Crystal  Space group  Case  Theory  Remark  Ionization energy [eV]
trigonal Be$_2$HgTe$_4$Zn  P3m1  (11-20)-oriented surface, 10.4 Å film  vdW-DF3-opt1  -  5.2
Sn2Mo2S5Se3  Cm  sheet, 2 layers  HSE06+D3  doubtful  5.6
Ag2HgGeS2Se2  Fmm2  (110) surface, 14.4 Å film  PBEsol  -  5.9
orthorhombic Cd$_4$HgSeTe$_4$  Imm2  (100)-oriented surface, 9.1 Å film  r2SCAN  -  5.6
rhombohedral HfS$_3$Se$_3$Sn$_2$  R3  sheet, 1 layer  optPBE-vdW  doubtful  6.2
monoclinic BaGaO$_5$Ta  C2/c  (010)-oriented surface, 9.4 Å film  r2SCAN+D3(BJ)  -  5.3
AuBa$_2$P  -  (110) film, about 8 Å thick (on the ordered crystal's own axes), with Sb for the outermost P  HISS  -  3.2
monoclinic SSeZr  P2/m  sheet, 4 layers  vdW-DF  -  5.9
monoclinic LaS$_4$Tl$_5$  C2/m  (100)-oriented surface, 16.6 Å film  OFR2  -  4.7
AsRhTi  -  (110) film, about 8 Å thick (on the ordered crystal's own axes), with Sb for the outermost As  HSE06  -  4.4
Cs3Ag2Cl3Br2  I4/mmm  (100) surface, 5.1 Å film  BEEF-vdW  -  5.7
rhombohedral AlPSe$_3$  R3  sheet, 4 layers  LDA  doubtful  4.3
hexagonal AgAs$_2$AuBa$_2$  P-6m2  (11-20)-oriented surface, 4.5 Å film  r2SCAN  -  3.3
monoclinic AlAs$_3$In$_2$  C2  (100)-oriented surface, 12.6 Å film  HSE12  -  5.6
cubic Li$_2$O  Fm-3m  (110)-oriented surface, 4.9 Å film  HSE06  -  5.7
monoclinic Ag$_2$Ba$_2$CaS$_4$  C2/m  (010)-oriented surface, 4.0 Å film  PBEsol  -  3.8